SiO2 on Si(001) under 1.5% biaxial compression, Si dangling bond (backed by three Si, a model of the Pb1 centre) near the interface, 1.0 Å into the Si from interface 1, Fermi level at the VBM of Si, against H2 molecules by r²SCAN (remark: one site in one model; not checked against measurements) => formation energy of the defect in charge state +1 relative to the same site passivated by hydrogen 1.14 eV, formation energy of the defect in charge state 0 relative to the same site passivated by hydrogen 0.93 eV, formation energy of the defect in charge state -1 relative to the same site passivated by hydrogen 1.64 eV
C dangling bond (backed by three Si) near the interface of nitrided SiO2 on 4H-SiC(11-20), 0.8 Å into the 4H-SiC from interface 2, Fermi level at the VBM of 4H-SiC, against H2 molecules by HISS (remark: one site in one model; not checked against measurements) => formation energy of the defect in charge state +1 relative to the same site passivated by hydrogen 2.52 eV, formation energy of the defect in charge state 0 relative to the same site passivated by hydrogen 2.21 eV, formation energy of the defect in charge state -1 relative to the same site passivated by hydrogen 4.40 eV